Calculated properties

one Sr atom on freestanding graphene with a single C vacancy surrounded by 3 substitutional N atoms in place of its rim atoms / r2SCAN+rVV10 (remark: this method missed its lab check) / adsorption energy at the most stable site, relative to the isolated atom (positive = bound): 4.91 eV / ETS − E_free atom for penetration through the sheet: 1.88 eV / energy of the Sr atom at its global minimum site, bulk Sr as reference: -2.93 eV / energy at the through-sheet saddle point with respect to bulk strontium: 3.86 eV / energy at the global minimum site vs. adatom on the pristine sheet: -3.66 eV / ETS for penetration vs. adatom on the pristine sheet: 3.14 eV
(0001) LaF3, ligand transfer F* + Al(CH3)3 → CH3* + AlF(CH3)2, which hands CH3 to a top La atom (originally bonded to 9 F), 1.33 nm² cell / RPBE//r2SCAN+rVV10 (remark: r2SCAN+rVV10 missed its lab check on barriers; a higher saddle may lie on the way; a lower path may exist) / reaction barrier with respect to the adsorbed reactant: 1.50 eV / relative energy of the transition state, with the separated reactants as zero: 1.31 eV / reverse barrier height referenced to the adsorbed products: 0.46 eV